First-principles data

r2SCAN run on HfRhIrSn (I4̄m2) finished: colour CIELAB (L*) = 77, colour CIELAB (a*) = 2, colour CIELAB (b*) = -1, colour CIELAB (C*) = 2
r2SCAN run on Sr3Cu2Ge3 (Cmcm) finished: colour CIELAB (L*) = 73, colour CIELAB (a*) = -4, colour CIELAB (b*) = 4, colour CIELAB (C*) = 5
r2SCAN run on Y₄Ru₃Cu (P4/mmm) finished: colour CIELAB (L*) = 77, colour CIELAB (a*) = 2, colour CIELAB (b*) = 7, colour CIELAB (C*) = 7
r2SCAN run on LaAu₅Ge₂ (Immm) finished: colour CIELAB (L*) = 77, colour CIELAB (a*) = 4, colour CIELAB (b*) = 1, colour CIELAB (C*) = 4
r2SCAN run on GdMgAg₂ (Fm3̄m) finished: colour CIELAB (L*) = 79, colour CIELAB (a*) = 2, colour CIELAB (b*) = 15, colour CIELAB (C*) = 15
r2SCAN run on Zr₉Cu₂P₄ (P4/mbm) finished: colour CIELAB (L*) = 75, colour CIELAB (a*) = 2, colour CIELAB (b*) = 5, colour CIELAB (C*) = 5
r2SCAN run on Sc₆Ge₂BiTe₃ (C2/m) finished: colour CIELAB (L*) = 69, colour CIELAB (a*) = 3, colour CIELAB (b*) = 0.00, colour CIELAB (C*) = 3
r2SCAN run on PdSi (P4/nmm) finished: colour CIELAB (L*) = 74, colour CIELAB (a*) = 2, colour CIELAB (b*) = -9, colour CIELAB (C*) = 9
r2SCAN run on Ti₂NbMn (P4/mmm) finished: colour CIELAB (L*) = 80, colour CIELAB (a*) = 1, colour CIELAB (b*) = -3, colour CIELAB (C*) = 3
r2SCAN run on ordered MgIn₄.₅Ga₀.₅ (P4/mmm) finished: colour CIELAB (L*) = 96, colour CIELAB (a*) = 0.00, colour CIELAB (b*) = 0.00, colour CIELAB (C*) = 0.00
r2SCAN run on CaHfNi₂ (P4/mmm) finished: colour CIELAB (L*) = 77, colour CIELAB (a*) = -4, colour CIELAB (b*) = 18, colour CIELAB (C*) = 18
r2SCAN run on Ca₂YPt (Amm2) finished: colour CIELAB (L*) = 82, colour CIELAB (a*) = 1, colour CIELAB (b*) = 11, colour CIELAB (C*) = 11
r2SCAN run on ordered MgGa₀.₅Al₀.₅ (C2/m) finished: colour CIELAB (L*) = 91, colour CIELAB (a*) = 0.00, colour CIELAB (b*) = -3, colour CIELAB (C*) = 3
r2SCAN run on D019 Ti3In (P63/mmc) finished: colour CIELAB (L*) = 77, colour CIELAB (a*) = 1, colour CIELAB (b*) = 0.00, colour CIELAB (C*) = 1
r2SCAN run on Rh₂FeSi (P4/mmm) finished: colour CIELAB (L*) = 76, colour CIELAB (a*) = 3, colour CIELAB (b*) = 2, colour CIELAB (C*) = 4
r2SCAN run on Sr3Ag4Ge2 (C2/m) finished: colour CIELAB (L*) = 83, colour CIELAB (a*) = -2, colour CIELAB (b*) = 9, colour CIELAB (C*) = 10
r2SCAN run on Pd4InGa3 (R3) finished: colour CIELAB (L*) = 82, colour CIELAB (a*) = -2, colour CIELAB (b*) = 6, colour CIELAB (C*) = 7
r2SCAN run on Hf₆ZnGa (P4/mmm) finished: colour CIELAB (L*) = 82, colour CIELAB (a*) = -1, colour CIELAB (b*) = 4, colour CIELAB (C*) = 5
r2SCAN run on Mg₂InGa₂ (P4/mbm) finished: colour CIELAB (L*) = 94, colour CIELAB (a*) = 0.00, colour CIELAB (b*) = 2, colour CIELAB (C*) = 2
r2SCAN run on RhPdGa (I4mm) finished: colour CIELAB (L*) = 82, colour CIELAB (a*) = 2, colour CIELAB (b*) = 12, colour CIELAB (C*) = 12
r2SCAN run on Ge₅Se₆ (C2/m) finished: colour CIELAB (L*) = 80, colour CIELAB (a*) = -2, colour CIELAB (b*) = 1, colour CIELAB (C*) = 2
r2SCAN run on Y₄Mg₃Ir (P4/mmm) finished: colour CIELAB (L*) = 75, colour CIELAB (a*) = 3, colour CIELAB (b*) = 1, colour CIELAB (C*) = 3
r2SCAN run on La₂RhZn₅ (Cmcm) finished: colour CIELAB (L*) = 82, colour CIELAB (a*) = 2, colour CIELAB (b*) = 4, colour CIELAB (C*) = 4
r2SCAN run on Ca3Y3MgS8 (R-3m) finished: colour CIELAB (L*) = 42, colour CIELAB (a*) = -2, colour CIELAB (b*) = -8, colour CIELAB (C*) = 9